DFT results

Task: estimate the r²SCAN result for Zr-substituted wurtzite AlN (cation-site fraction 18.8%) with compensating cation vacancies (cation-site fraction 6.25%) (zero stress, one Al36Zr9N48 SQS supercell, coherent switching path through the planar layered-hexagonal structure) (remark: not checked against measurements).
Answer: ferroelectric switching barrier 119.9 meV per formula unit, energy difference between the reversed and initial states at fixed dopant positions 5.6 meV per formula unit and c-axis spontaneous polarization, half the polarization change on switching 109.5 μC/cm²

Task: estimate the r²SCAN result for La-doped wurtzite GaN with La on 8.33% of cation sites (Ga44La4N48 SQS (one configuration), (0001) film strained biaxially by +3%, homogeneous +P to -P or reverse switching through the layered hexagonal structure) (remark: not checked against measurements).
Answer: ferroelectric switching barrier 392.5 meV per formula unit, energy difference between the reversed and initial states at fixed dopant positions 1.4 meV per formula unit and c-axis spontaneous polarization, half the polarization change on switching 115.0 μC/cm²

Task: estimate the r²SCAN+rVV10 result for strontium-doped HfO2 in the polar Pca2_1 phase, Sr on 6.25% of cation sites with compensating V_O on 3.12% of O sites (0 GPa, one Hf30Sr2O62 quasirandom supercell, lowest of the unconstrained ferroelectric switching paths found, 32 formula units) (remark: not checked against measurements).
Answer: ferroelectric switching barrier 22.9 meV per formula unit

Task: estimate the GGA-PBEsol result for Mg-Si co-doped wurtzite AlN with 12.5% Mg and 12.5% Si on the cation sites (0 GPa, one Al36Mg6Si6N48 quasirandom supercell, lowest of the unconstrained ferroelectric switching paths found, 48 formula units) (remark: not checked against measurements).
Answer: ferroelectric switching barrier 75.4 meV per formula unit

Task: estimate the HSE06 on r²SCAN+rVV10 geometries result for magnesium-doped ZrO2 in the polar Pca2_1 phase, Mg on 3.12% of cation sites with compensating V_O on 1.56% of O sites (0 GPa, one Zr31MgO63 quasirandom supercell, lowest of the unconstrained ferroelectric switching paths found, 32 formula units) (remark: not checked against measurements).
Answer: ferroelectric switching barrier 28.8 meV per formula unit

Task: estimate the r²SCAN+rVV10 result for polar Pca2₁ Hf0.5Zr0.5O2 with cation-site fractions of 3.12% Ga and 3.12% Ta (σ = 0, one Hf15Zr15GaTaO64 SQS supercell, coherent polarization reversal with polar/spacer layer exchange) (remark: not checked against measurements; another path to the same state is lower).
Answer: ferroelectric switching barrier 75.6 meV per formula unit

Q: What does r²SCAN give for polar orthorhombic (Pca21) Hf0.5Zr0.5O2 with Sc on 6.25% of the cation sites and compensating vacancies on 1.56% of the O sites ((111) film at -3% biaxial strain, one quasi-random Hf15Zr15Sc2O63 cell, uniform polarization reversal with oxygen crossing the cation planes, through Pbcm) (remark: not checked against measurements)?
A: The ferroelectric switching barrier is 141.0 meV per formula unit, the energy difference between the reversed and initial states at fixed dopant positions is 10.4 meV per formula unit and the c-axis spontaneous polarization, half the polarization change on switching is 71.4 μC/cm².

Task: estimate the HSE06 on r²SCAN+rVV10 geometries result for Lu-doped wurtzite GaN with Lu on 25% of cation sites (0 GPa, one Ga36Lu12N48 quasirandom supercell, lowest of the unconstrained ferroelectric switching paths found, 48 formula units) (remark: not checked against measurements).
Answer: ferroelectric switching barrier 77.5 meV per formula unit

Q: What does GGA-PBEsol give for Pca2₁ ZrO2 with 6.25% Si on the cation sites ((111) thin film, in-plane biaxial strain 0%, one Zr30Si2O64 quasirandom supercell, homogeneous ferroelectric switching along the Pbcm path in which O²⁻ penetrates the cation planes) (remark: not checked against measurements)?
A: The ferroelectric switching barrier is 173.0 meV per formula unit, the energy difference between the reversed and initial states at fixed dopant positions is 0.2 meV per formula unit and the c-axis spontaneous polarization, half the polarization change on switching is 78.7 μC/cm².

Q: What does r²SCAN give for Pca2₁ ZrO2 with 12.5% Sn on the cation sites (no applied stress, one quasirandom Zr28Sn4O64 supercell, single-domain homogeneous reversal, Pbcm-mediated, O crossing from one side of the cation planes to the other) (remark: not checked against measurements)?
A: The ferroelectric switching barrier is 145.5 meV per formula unit, the energy difference between the reversed and initial states at fixed dopant positions is 0.3 meV per formula unit and the c-axis spontaneous polarization, half the polarization change on switching is 75.4 μC/cm².

Q: What does GGA-PBEsol give for w-GaN (film orientation (0001), biaxial strain 0%, switching path: uniform, via layered hexagonal) (remark: not checked against measurements)?
A: The ferroelectric switching barrier is 559.0 meV per formula unit.

Q: What does HSE06 on r²SCAN+rVV10 geometries give for polar Pca2₁ HfO2 with cation-site fractions of 3.12% Lu and 3.12% Ta (0 GPa, one Hf30LuTaO64 quasirandom supercell, lowest of the unconstrained ferroelectric switching paths found, 32 formula units) (remark: not checked against measurements)?
A: The ferroelectric switching barrier is 69.3 meV per formula unit.

Q: What does LDA give for polar Pca2₁ ZrO2 with cation-site fractions of 12.5% Lu and 12.5% Nb (0 GPa, one Zr24Lu4Nb4O64 quasirandom supercell, lowest of the unconstrained ferroelectric switching paths found, 32 formula units) (remark: not checked against measurements)?
A: The ferroelectric switching barrier is 26.3 meV per formula unit.

Q: What does GGA-PBEsol give for wurtzite ZnO with Na on 4.17% of the cation sites and Sc on 4.17% of the cation sites (stress-free, one quasi-random Zn44Na2Sc2O48 cell, uniform polarization reversal through the layered hexagonal structure) (remark: not checked against measurements)?
A: The ferroelectric switching barrier is 94.0 meV per formula unit, the energy difference between the reversed and initial states at fixed dopant positions is 3.1 meV per formula unit and the c-axis spontaneous polarization, half the polarization change on switching is 83.3 μC/cm².

Task: estimate the r²SCAN result for B-doped wurtzite GaN with B on 16.7% of cation sites ((0001) thin film, 0% epitaxial strain, one Ga40B8N48 SQS supercell, lowest unconstrained path found for ferroelectric switching of 48 f.u.) (remark: not checked against measurements).
Answer: ferroelectric switching barrier 104.2 meV per formula unit

Q: What does LDA give for Mg-doped wurtzite ZnO with Mg on 16.7% of cation sites (0 GPa, one Zn40Mg8O48 quasirandom supercell, lowest of the unconstrained ferroelectric switching paths found, 48 formula units) (remark: not checked against measurements)?
A: The ferroelectric switching barrier is 62.9 meV per formula unit.